DFT results

rev-vdW-DF2 gives Sn2CdO3 (space group P4/nmm) (in the Sn2ZnO3 lattice) an average distance from each atom to its closest neighbor of 2.205 Å and an average nearest-neighbor distance at the 4-coordinate Cd site of 2.160 Å.
PBEsol predicts that SnSi2O6 (space group C2) (on the lattice of Si2GeO6) has an average distance from each atom to its closest neighbor of 1.659 Å and an average nearest-neighbor distance at the 4-coordinate Sn site of 1.933 Å.
PBEsol predicts that alpha-quartz-type GaAsO4 (space group P3121) (+1.6% biaxial strain in the (10-10) plane, other dimensions held) has an average distance from each atom to its closest neighbor of 1.730 Å, a smallest first-neighbour distance of oxygen of 1.707 Å and a maximum first-shell bond length around oxygen of 1.845 Å.
PBEsol predicts that ordered In0.5Ga0.25Al0.25N (space group P3m1) ([0001] axis strained by +2.4%, remaining dimensions unchanged) has an average distance from each atom to its closest neighbor of 2.008 Å, a smallest first-neighbour distance of nitrogen of 1.911 Å and a maximum first-shell bond length around nitrogen of 2.219 Å.
PBE predicts that W3Mo2CrN6 (space group C2/m) (+2.4% biaxial strain in the (001) plane, other dimensions held) has an average distance from each atom to its closest neighbor of 2.175 Å, a smallest first-neighbour distance of nitrogen of 2.149 Å and a maximum first-shell bond length around nitrogen of 2.316 Å.
PBE gives a sheet of InSbSeTe2 an average distance from each atom to its closest neighbor of 2.821 Å, a thickness between the outermost atoms of 7.605 Å, a length of lattice vector a of 4.206 Å, a lattice constant b of 7.412 Å and an average nearest-neighbor distance at the 6-coordinate In site of 3.092 Å.
PBE gives Fe3Co3Ga2C (space group P4mm) (+1% (001) biaxial strain, out-of-plane dimension fixed) an average distance from each atom to its closest neighbor of 2.193 Å, a smallest first-neighbour distance of cobalt of 1.894 Å and a maximum first-shell bond length around cobalt of 1.905 Å.
PBEsol gives Ca2PbSn5 (space group Pmmm) (+3% shear strain between [100] and [001]) an average distance from each atom to its closest neighbor of 3.278 Å, a smallest first-neighbour distance of tin of 3.264 Å and a maximum first-shell bond length around tin of 3.423 Å.
PBE gives a sheet of TaMoS4 (+4.5% biaxial strain in its plane) an average distance from each atom to its closest neighbor of 2.474 Å, a thickness between the outermost atoms of 3.033 Å, a smallest first-neighbour distance of molybdenum of 2.470 Å and a maximum first-shell bond length around molybdenum of 2.470 Å.
PBEsol predicts that strontium chromium rhenium oxide (Sr2CrReO6) (space group Fm-3m) (-3.6% (111) biaxial strain, out-of-plane dimension fixed) (remark: doubtful) has an average distance from each atom to its closest neighbor of 2.031 Å, a smallest first-neighbour distance of strontium of 2.647 Å and a maximum first-shell bond length around strontium of 2.724 Å.
PBE gives AuCuSn2 (space group Pmma) ([010] axis strained by +3%, remaining dimensions unchanged) an average distance from each atom to its closest neighbor of 2.744 Å, a smallest first-neighbour distance of gold of 2.723 Å and a maximum first-shell bond length around gold of 2.979 Å.
PBEsol gives a two-dimensional structure of MoZrS4 an average distance from each atom to its closest neighbor of 2.437 Å, a thickness between the outermost atoms of 3.184 Å, a length of lattice vector a of 3.300 Å, a lattice constant b of 5.840 Å and an average nearest-neighbor distance at the 6-coordinate Zr site of 2.540 Å.
PBE gives Ti2HgC2 (space group P4mm) (on the lattice of Ti2HgN2) an average distance from each atom to its closest neighbor of 2.098 Å and an average nearest-neighbor distance at the 4-coordinate C site of 2.078 Å.
PBE+D3(BJ) predicts that MoVS4 (space group P-3m1) ([1-100] axis strained by +1%, remaining dimensions unchanged) has an average distance from each atom to its closest neighbor of 2.371 Å, a smallest first-neighbour distance of vanadium of 2.342 Å and a maximum first-shell bond length around vanadium of 2.353 Å.
PBEsol gives TaWN2 (space group P-6) (on the lattice of TaTiN2) an average distance from each atom to its closest neighbor of 2.050 Å and an average nearest-neighbor distance at the 6-coordinate W site of 2.112 Å.
r2SCAN predicts that aluminum fluoride (AlF3) (space group Pm-3m) (+2% (001) biaxial strain, out-of-plane dimension fixed) has an average distance from each atom to its closest neighbor of 1.814 Å, a smallest first-neighbour distance of fluorine of 1.796 Å and a maximum first-shell bond length around fluorine of 1.832 Å.
PBEsol gives YScAlN3 (space group Imm2) (+2.4% uniaxial strain along [001], other dimensions held) an average distance from each atom to its closest neighbor of 2.172 Å, a smallest first-neighbour distance of yttrium of 2.317 Å and a maximum first-shell bond length around yttrium of 2.399 Å.
rev-vdW-DF2 predicts that tin monosulfide (SnS) (space group P63mc) (in the PbS lattice) has an average distance from each atom to its closest neighbor of 2.764 Å and an average nearest-neighbor distance at the 6-coordinate Sn site of 3.027 Å.
PBEsol predicts that Cu3Se2 (space group P-421m) (+2.25% biaxial strain in the (001) plane, other dimensions held) has an average distance from each atom to its closest neighbor of 2.455 Å, a smallest first-neighbour distance of selenium of 2.435 Å and a maximum first-shell bond length around selenium of 2.536 Å.
PBEsol predicts that LiBiCl6 (space group R-3) ([0001] axis strained by +2%, remaining dimensions unchanged) has an average distance from each atom to its closest neighbor of 2.520 Å, a smallest first-neighbour distance of bismuth of 2.511 Å and a maximum first-shell bond length around bismuth of 2.511 Å.
PBEsol gives YbSiCO (space group P3m1) (in the EuSiCO lattice) an average distance from each atom to its closest neighbor of 1.980 Å and an average nearest-neighbor distance at the 4-coordinate Yb site of 2.290 Å.
LDA gives a sheet of Sn2SSe an average distance from each atom to its closest neighbor of 2.603 Å, a thickness between the outermost atoms of 2.819 Å, a length of lattice vector a of 4.105 Å, a lattice constant b of 8.195 Å and an average nearest-neighbor distance at the 3-coordinate Sn site of 2.773 Å.
rev-vdW-DF2 predicts that Y2CoAlO6 (space group Pmm2) (in the Bi2CoAlO6 lattice) has an average distance from each atom to its closest neighbor of 1.928 Å and an average nearest-neighbor distance at the 4-coordinate Y site of 2.253 Å.
LDA predicts that Li2PtPdZn4 (space group R-3m) (-3% uniaxial strain along [11-20], other dimensions held) has an average distance from each atom to its closest neighbor of 2.515 Å, a smallest first-neighbour distance of palladium of 2.529 Å and a maximum first-shell bond length around palladium of 2.560 Å.
PBE+D3(BJ) gives ordered WHfS2.5Se1.5 (space group P3m1) (in the W2Mo2S5Se3 lattice) an average distance from each atom to its closest neighbor of 2.489 Å and an average nearest-neighbor distance at the 6-coordinate Hf site of 2.581 Å.
PBEsol predicts that YNiBi (space group F-43m) (on the lattice of YPtBi) has an average distance from each atom to its closest neighbor of 2.877 Å and an average nearest-neighbor distance at the 8-coordinate Ni site of 2.877 Å.
PBE gives a sheet of TaWS4 (on the lattice of TaWSe4) an average distance from each atom to its closest neighbor of 2.465 Å, a thickness between the outermost atoms of 3.051 Å and an average nearest-neighbor distance at the 3-coordinate S site of 2.481 Å.
PBE predicts that layered perovskite distrontium ruthenate (space group I4/mmm) (+1.6% (001) biaxial strain, out-of-plane dimension fixed) has an average distance from each atom to its closest neighbor of 2.146 Å, a smallest first-neighbour distance of strontium of 2.467 Å and a maximum first-shell bond length around strontium of 2.795 Å.
LDA gives Ni6SbSe2 (space group I4mm) an average distance from each atom to its closest neighbor of 2.365 Å, a length of lattice vector a of 3.627 Å, a length of lattice vector c of 18.11 Å and a first-shell ⟨d⟩ at the Se site of 2.398 Å.
PBEsol predicts that Mo3SiC4 (space group P-43m) (in the Sn3SiC4 lattice) has an average distance from each atom to its closest neighbor of 2.064 Å and an average nearest-neighbor distance at the 4-coordinate Mo site of 2.129 Å.
PBE gives B1 hafnium nitride (remark: doubtful) an average distance from each atom to its closest neighbor of 2.274 Å and an average nearest-neighbor distance at the 6-coordinate Hf site of 2.274 Å.
PBE gives a two-dimensional structure of vanadium disulfide (VS2) (in the WS2 lattice) an average distance from each atom to its closest neighbor of 2.366 Å, a thickness between the outermost atoms of 2.976 Å and an average nearest-neighbor distance at the 6-coordinate V site of 2.366 Å.